{"compound": "Mn₂OsSi", "space_group": "F4̄3m", "method": "DFT (PBEsol)", "lowest optical phonon at the zone centre (negative if imaginary) [cm⁻¹]": 244.3}
{"compound": "Sc₅RuAu₄", "space_group": "P4/mmm", "method": "PET-OMat-S (machine-learned potential)", "lowest optical phonon at the zone centre (negative if imaginary) [cm⁻¹]": 37.98}
{"compound": "Co₅Pd", "space_group": "P3̄m1", "method": "EAM (force field)", "lowest optical phonon at the zone centre (negative if imaginary) [cm⁻¹]": 57.94}
{"compound": "cobalt phosphosulfide", "space_group": "Pmn2₁", "method": "PET-OMat-S (machine-learned potential)", "lowest optical phonon at the zone centre (negative if imaginary) [cm⁻¹]": 189.9}
{"compound": "AgAuNiSb", "space_group": "P3m1", "method": "DFT (PBEsol)", "lowest optical phonon at the zone centre (negative if imaginary) [cm⁻¹]": 26.71}
{"compound": "La₂Pd", "space_group": "Pnma", "method": "PET-OMat-S (machine-learned potential)", "lowest optical phonon at the zone centre (negative if imaginary) [cm⁻¹]": 23.01}
{"compound": "Cu3NbSeTe3", "space_group": "R3m", "method": "DFT (r2SCAN)", "lowest optical phonon at the zone centre (negative if imaginary) [cm⁻¹]": 64.36}
{"compound": "NaMgSb", "space_group": "P4/nmm", "system": "-2% uniaxial strain parallel to [110]", "method": "DFT (PBEsol)", "lowest optical phonon at the zone centre (negative if imaginary) [cm⁻¹]": 73.13}
{"compound": "In₅GaP₄Sb₂", "space_group": "Pm", "method": "PET-OMAD-S (machine-learned potential)", "lowest optical phonon at the zone centre (negative if imaginary) [cm⁻¹]": 30.50}
{"compound": "NaNCO", "space_group": "R3m", "system": "external pressure of 8 GPa", "method": "DFT (PBEsol)", "lowest optical phonon at the zone centre (negative if imaginary) [cm⁻¹]": 166.4, "mean electronic relative permittivity": 2.387, "long-wavelength refractive index (mean over directions)": 1.545, "birefringence (extraordinary less ordinary index)": 0.272, "measured": "NaNCO (F5_1 type, R3m) at ambient pressure: refractive index = 1.389 (at 589 nm, in the basal plane)"}
{"compound": "C28H20N2O2S2", "space_group": "P21/c", "system": "at 1.5 GPa", "method": "r2SCAN+D3(BJ)", "lowest optical phonon at the zone centre (negative if imaginary) [cm⁻¹]": 38.40}
{"compound": "RhNi4", "space_group": "I4/mmm", "method": "DFT (r2SCAN)", "lowest optical phonon at the zone centre (negative if imaginary) [cm⁻¹]": 116.7}
{"compound": "Fe4Ga3Ge", "space_group": "R3", "method": "MACE-MPA-0 (machine-learned potential)", "lowest optical phonon at the zone centre (negative if imaginary) [cm⁻¹]": 67.24}
{"compound": "Cs3K3P2", "space_group": "R-3m", "method": "MACE-MPA-0 (machine-learned potential)", "lowest optical phonon at the zone centre (negative if imaginary) [cm⁻¹]": -47.00}
{"compound": "matlockite-type BaFCl", "method": "PET-OMat-S (machine-learned potential)", "lowest optical phonon at the zone centre (negative if imaginary) [cm⁻¹]": 76.98}
{"compound": "Zr₄Ir₂Co", "space_group": "R3̄m", "method": "PET-OMat-S (machine-learned potential)", "lowest optical phonon at the zone centre (negative if imaginary) [cm⁻¹]": 76.53}